[LDA] InHgSSe (space group P-6m2): calculated band gap = 0.00 eV
[PBEsol] Fe5B2Si (space group I4/mcm), on the lattice of Mo5B2Si: calculated band gap = 0.00 eV
[r²SCAN0] HgZnSSe (space group R3m), +3% biaxial strain in the (0001) plane: calculated band gap = 1.57 eV
[HSE03] Ga2InPAs2 (space group P3m1): calculated band gap = 0.39 eV
[PBEsol] diamond (carbon): calculated band gap = 4.11 eV; vs experimental value: band gap 5.4 eV (diamond, 0 K)
[PBE] NiCoFe2 (space group Pmm2), +2.4% shear strain between [001] and [010]: calculated band gap = 0.00 eV
[PBE] PdNiCoIrSi8 (space group R3m): calculated band gap = 0.00 eV
[PBE] Nb2TaHfN4 (space group P-6m2), P-6m2 order with 20% unlike pairs: calculated band gap = 0.00 eV
[optB88-vdW] Zr6C5N (space group C2/m): calculated band gap = 0.00 eV
[GW (G0W0 from PBE)] YAlO3 (space group R32), +2% biaxial strain in the (0001) plane: calculated band gap = 5.60 eV
[HSE06@PBE] HgP2 (space group P4_32_12): calculated band gap = 1.95 eV
[HSE06@PBE] In2GeHfO7 (space group Cm): calculated band gap = 4.15 eV
[PBE] PbSiGe2 (space group P-4m2), +1% uniaxial strain along [110]: calculated band gap = 0.00 eV
[HSE06] GaInP2 (space group P3m1): calculated band gap = 1.50 eV; vs experimental value: Ga0.5In0.5P (alloy, F-43m): band gap 1.9 eV (298 K, direct, random alloy (disordered Ga/In))
[HSE06@PBE] MgCd3S2Se2 (space group Cmm2): calculated band gap = 2.14 eV
[HSE06@PBE] Mg2BaP2 (space group P-3m1), +2.4% biaxial strain in the (10-10) plane: calculated band gap = 1.65 eV
[PBE+D3] cubic caesium lead bromide: calculated band gap = 1.55 eV
[r²SCAN] InSc3Y3N7 (space group R3m), +1.5% biaxial strain in the (0001) plane: calculated band gap = 0.67 eV
[HSE06@PBE] In2AlBZrO6 (space group R3m): calculated band gap = 3.25 eV
[GW (G0W0 from PBE)] SnGe3Se4 (space group Pm), -0.75% uniaxial strain along [010]: calculated band gap = 0.81 eV
[HSE06@PBE] BaSnZr2O6 (space group Pmm2): calculated band gap = 4.19 eV
[GFN1-xTB (tight binding)] Mo3TaSe8 (space group Imm2), -1% biaxial strain in the (010) plane: calculated band gap = 0.00 eV
[PBE] Mo3WS8 (space group P-6m2), +2% biaxial strain in the (0001) plane, other dimensions held: calculated band gap = 0.65 eV
[PBE] PbInPtCu (space group F-43m): calculated band gap = 0.00 eV
[GW (G0W0 from PBE)] lutetium(III) fluoride (space group P-3m1), -3.6% uniaxial strain along [0001] (remark: doubtful): calculated band gap = 7.08 eV
[PBE0] GeSi3O8 (space group Pmm2): calculated band gap = 6.75 eV
[GW (G0W0 from PBE)] WMoS3Te (space group P3m1): calculated band gap = 0.95 eV
[HSE06@PBE] stannic selenide, two-dimensional crystal, +1% biaxial strain in its plane: calculated band gap = 1.43 eV
[PBE+D3(BJ)] wurtzite aluminium nitride: calculated band gap = 4.30 eV; vs experimental value: band gap 6.28 eV (wurtzite, 300 K)
[HSE06] SnSc2Se4, sheet: calculated band gap = 0.79 eV
[GLLB-SC] SnSi3O8 (space group P3): calculated band gap = 6.41 eV
[PBEsol] Ca2SnVO6 (space group P4/mmm): calculated band gap = 0.00 eV